DFT results

Calculations on a P-on-Al substitution (P_Al) in α-alumina (overall spin moment 0 μB when the defect charge is 0, 1 μB when it is -1) with r2SCAN (remark: such values missed their lab check) yield an E(q = 0, Req of q = -1) − E(q = 0, Req of q = 0) of 2.28 eV, a Huang–Rhys factor S for relaxation in charge state 0 from the geometry of charge state -1 of 41, an effective vibrational energy ħΩ of the charge 0 state along the 0/-1 configuration coordinate of 50 meV, an effective vibrational energy ħΩ of the charge -1 state along the 0/-1 configuration coordinate of 45 meV and a PL band width W(0 K) for hole capture by the -1 state of 0.63 eV. With HISS, we obtain for the P–vacancy complex (P_Si–Va_O) in quartz (silica) (space group P3₂21) (M_tot = 0 μ_B at q = +1, M_tot = 1 μ_B at q = 0, metastable state at q = 0) (remark: such values missed their lab check) an E(q = +1, Req of q = 0) − E(q = +1, Req of q = +1) of 2.30 eV, a Huang–Rhys factor S for relaxation in charge state +1 from the geometry of charge state 0 of 87, an effective vibrational energy ħΩ of the charge +1 state along the +1/0 configuration coordinate of 23 meV, an E(q = 0, Req of q = +1) − E(q = 0, Req of q = 0) of 2.43 eV, a Huang–Rhys factor S for relaxation in charge state 0 from the geometry of charge state +1 of 88 and an effective vibrational energy ħΩ of the charge 0 state along the +1/0 configuration coordinate of 25 meV. With r2SCAN, we obtain for a C vacancy (Va_C) in cubic diamond (carbon) (M_tot = 2 μ_B at q = 0, M_tot = 3 μ_B at q = -1, metastable state at q = 0) (remark: such values missed their lab check) an E(q = 0, Req of q = -1) − E(q = 0, Req of q = 0) of 0.11 eV, a Huang–Rhys factor S for relaxation in charge state 0 from the geometry of charge state -1 of 1.4, an effective vibrational energy ħΩ of the charge 0 state along the 0/-1 configuration coordinate of 79 meV, an E(q = -1, Req of q = 0) − E(q = -1, Req of q = -1) of 0.10 eV, a Huang–Rhys factor S for relaxation in charge state -1 from the geometry of charge state 0 of 1.3 and an effective vibrational energy ħΩ of the charge -1 state along the 0/-1 configuration coordinate of 76 meV. Calculations on interstitial H in wurtzite AlN (space group P63mc) (net spin 1 μB at charge 0 and 0 μB at charge -1) with DD-r2SCAN (remark: one charge is never the lowest (negative U); such values missed their lab check) yield an E(q = 0, Req of q = -1) − E(q = 0, Req of q = 0) of 1.28 eV, a Huang–Rhys factor S for relaxation in charge state 0 from the geometry of charge state -1 of 19, an effective vibrational energy ħΩ of the charge 0 state along the 0/-1 configuration coordinate of 62 meV, an E(q = -1, Req of q = 0) − E(q = -1, Req of q = -1) of 1.53 eV, a Huang–Rhys factor S for relaxation in charge state -1 from the geometry of charge state 0 of 21 and an effective vibrational energy ħΩ of the charge -1 state along the 0/-1 configuration coordinate of 71 meV. Calculations on interstitial Cd (Cdᵢ) in diamond cubic silicon (overall spin moment 0 μB when the defect charge is +2, 1 μB when it is +1) with DD-r2SCAN (remark: one charge is never the lowest (negative U); such values missed their lab check) yield an E(q = +2, Req of q = +1) − E(q = +2, Req of q = +2) of 0.01 eV, a Huang–Rhys factor S for relaxation in charge state +2 from the geometry of charge state +1 of 0.33, an effective vibrational energy ħΩ of the charge +2 state along the +2/+1 configuration coordinate of 32 meV, an E(q = +1, Req of q = +2) − E(q = +1, Req of q = +1) of 0.01 eV, a Huang–Rhys factor S for relaxation in charge state +1 from the geometry of charge state +2 of 0.32 and an effective vibrational energy ħΩ of the charge +1 state along the +2/+1 configuration coordinate of 32 meV. Calculations on interstitial B (Bᵢ) in monoclinic hafnium oxide (M_tot = 1 μ_B at q = -2, M_tot = 0 μ_B at q = -3, metastable state at q = -3) with r2SCAN (remark: one charge is never the lowest (negative U); such values missed their lab check) yield an E(q = -2, Req of q = -3) − E(q = -2, Req of q = -2) of 0.98 eV, a Huang–Rhys factor S for relaxation in charge state -2 from the geometry of charge state -3 of 29, an effective vibrational energy ħΩ of the charge -2 state along the -2/-3 configuration coordinate of 27 meV, an E(q = -3, Req of q = -2) − E(q = -3, Req of q = -3) of 0.93 eV, a Huang–Rhys factor S for relaxation in charge state -3 from the geometry of charge state -2 of 27 and an effective vibrational energy ħΩ of the charge -3 state along the -2/-3 configuration coordinate of 27 meV. Calculations on the Mn–vacancy complex (Mn_Ga–Va_Ga) in wurtzite gallium nitride (space group P6₃mc) (overall spin moment 4 μB when the defect charge is +1, 5 μB when it is 0) with DD-r2SCAN (remark: the spin is unsure; such values missed their lab check) yield an E(q = +1, Req of q = 0) − E(q = +1, Req of q = +1) of 0.65 eV, a Huang–Rhys factor S for relaxation in charge state +1 from the geometry of charge state 0 of 11, an effective vibrational energy ħΩ of the charge +1 state along the +1/0 configuration coordinate of 53 meV, an E(q = 0, Req of q = +1) − E(q = 0, Req of q = 0) of 0.79 eV, a Huang–Rhys factor S for relaxation in charge state 0 from the geometry of charge state +1 of 14 and an effective vibrational energy ħΩ of the charge 0 state along the +1/0 configuration coordinate of 51 meV. With HISS, we obtain for the Ge–vacancy complex (Ge_Si–Va_N) in beta-silicon nitride (space group P6₃/m) (3-fold Si-coordinated N site, mean distance 1.74 Å, total magnetic moment 1 μB for q = -2 and 0 μB for q = -3, metastable configuration for q = -3) (remark: such values missed their lab check) an E(q = -2, Req of q = -3) − E(q = -2, Req of q = -2) of 1.14 eV, a Huang–Rhys factor S for relaxation in charge state -2 from the geometry of charge state -3 of 25, an effective vibrational energy ħΩ of the charge -2 state along the -2/-3 configuration coordinate of 40 meV, an E(q = -3, Req of q = -2) − E(q = -3, Req of q = -3) of 1.05 eV, a Huang–Rhys factor S for relaxation in charge state -3 from the geometry of charge state -2 of 26 and an effective vibrational energy ħΩ of the charge -3 state along the -2/-3 configuration coordinate of 35 meV. With HISS, we obtain for interstitial Ti (Tiᵢ) in 4H-silicon carbide (space group P6₃mc) (overall spin moment 0 μB when the defect charge is +4, 1 μB when it is +3) (remark: an unsure charge correction; such values missed their lab check) an E(q = +4, Req of q = +3) − E(q = +4, Req of q = +4) of 0.49 eV, a Huang–Rhys factor S for relaxation in charge state +4 from the geometry of charge state +3 of 9.0, an effective vibrational energy ħΩ of the charge +4 state along the +4/+3 configuration coordinate of 49 meV, an E(q = +3, Req of q = +4) − E(q = +3, Req of q = +3) of 0.53 eV, a Huang–Rhys factor S for relaxation in charge state +3 from the geometry of charge state +4 of 9.4 and an effective vibrational energy ħΩ of the charge +3 state along the +4/+3 configuration coordinate of 51 meV. With HISS, we obtain for a Pt-on-Ga substitution (Pt_Ga) in beta-gallium oxide (6-fold O-coordinated Ga site, mean distance 2.00 Å, total magnetic moment 0 μB for q = +1 and 1 μB for q = 0) (remark: such values missed their lab check) an E(q = +1, Req of q = 0) − E(q = +1, Req of q = +1) of 1.73 eV, a Huang–Rhys factor S for relaxation in charge state +1 from the geometry of charge state 0 of 30, an effective vibrational energy ħΩ of the charge +1 state along the +1/0 configuration coordinate of 55 meV, an E(q = 0, Req of q = +1) − E(q = 0, Req of q = 0) of 1.63 eV, a Huang–Rhys factor S for relaxation in charge state 0 from the geometry of charge state +1 of 35 and an effective vibrational energy ħΩ of the charge 0 state along the +1/0 configuration coordinate of 42 meV. With HISS, we obtain for a Ni-on-In substitution (Ni_In) in bixbyite indium oxide (space group Ia3̄) (6-fold O-coordinated In site, mean distance 2.18 Å, total magnetic moment 0 μB for q = +1 and 1 μB for q = 0) (remark: a lower electronic state was found; such values missed their lab check) an E(q = +1, Req of q = 0) − E(q = +1, Req of q = +1) of 1.24 eV, a Huang–Rhys factor S for relaxation in charge state +1 from the geometry of charge state 0 of 27, an effective vibrational energy ħΩ of the charge +1 state along the +1/0 configuration coordinate of 43 meV, an E(q = 0, Req of q = +1) − E(q = 0, Req of q = 0) of 1.24 eV, a Huang–Rhys factor S for relaxation in charge state 0 from the geometry of charge state +1 of 33 and an effective vibrational energy ħΩ of the charge 0 state along the +1/0 configuration coordinate of 34 meV. Calculations on a vacancy of Si in Si2N2O (space group Cmc21) (net spin 0 μB at charge 0 and 1 μB at charge -1, in a metastable form at charge 0) with HSE06 (remark: a lower electronic state was found; one charge is never the lowest (negative U); such values missed their lab check) yield an E(q = 0, Req of q = -1) − E(q = 0, Req of q = 0) of 1.36 eV and an E(q = -1, Req of q = 0) − E(q = -1, Req of q = -1) of 1.67 eV. Calculations on Ag on Ti's site in rutile TiO2 (space group P42/mnm) (net spin 1 μB at charge 0 and 0 μB at charge -1, in a metastable form at charge 0) with HSE06 (remark: the spin is unsure; depends on the cell's size; such values missed their lab check) yield an E(q = 0, Req of q = -1) − E(q = 0, Req of q = 0) of 0.81 eV, a Huang–Rhys factor S for relaxation in charge state 0 from the geometry of charge state -1 of 15, an effective vibrational energy ħΩ of the charge 0 state along the 0/-1 configuration coordinate of 47 meV, an E(q = -1, Req of q = 0) − E(q = -1, Req of q = -1) of 0.84 eV, a Huang–Rhys factor S for relaxation in charge state -1 from the geometry of charge state 0 of 15 and an effective vibrational energy ħΩ of the charge -1 state along the 0/-1 configuration coordinate of 49 meV. With HISS, we obtain for an Y-on-Si substitution (Y_Si) in zinc-blende Si₀.₅Ge₀.₅ (ordered compound, not a random alloy, M_tot(q = +1) = 0 μB, M_tot(q = 0) = 1 μB) (remark: such values missed their lab check) an E(q = 0, Req of q = +1) − E(q = 0, Req of q = 0) of 0.21 eV. With DD-r2SCAN, we obtain for a Ge-on-Zr substitution (Ge_Zr) in monoclinic zirconia (overall spin moment 0 μB when the defect charge is 0, 1 μB when it is -1) (remark: one charge is never the lowest (negative U); such values missed their lab check) an E(q = 0, Req of q = -1) − E(q = 0, Req of q = 0) of 2.07 eV, a Huang–Rhys factor S for relaxation in charge state 0 from the geometry of charge state -1 of 47, an effective vibrational energy ħΩ of the charge 0 state along the 0/-1 configuration coordinate of 41 meV and an effective vibrational energy ħΩ of the charge -1 state along the 0/-1 configuration coordinate of 29 meV. Calculations on a Pt-on-Hf substitution (Pt_Hf) in ordered Hf₀.₅Zr₀.₅O₂ (space group Pc) (overall spin moment 1 μB when the defect charge is +1, 0 μB when it is 0) with DD-r2SCAN (remark: such values missed their lab check) yield an E(q = +1, Req of q = 0) − E(q = +1, Req of q = +1) of 0.99 eV, a Huang–Rhys factor S for relaxation in charge state +1 from the geometry of charge state 0 of 27, an effective vibrational energy ħΩ of the charge +1 state along the +1/0 configuration coordinate of 29 meV, an E(q = 0, Req of q = +1) − E(q = 0, Req of q = 0) of 1.07 eV, a Huang–Rhys factor S for relaxation in charge state 0 from the geometry of charge state +1 of 28 and an effective vibrational energy ħΩ of the charge 0 state along the +1/0 configuration coordinate of 32 meV.